Computed values

aqueous [GeCl(OH)3], tetrahedral, singlet; B3LYP-D4/C-PCM with 12 explicit outer waters; mean bond length from Ge to Cl: 2.161 Å; mean bond length from Ge to hydroxide: 1.769 Å; number of hydrogen bonds donated to the outer waters: 3; number of hydrogen bonds accepted from the outer waters: 3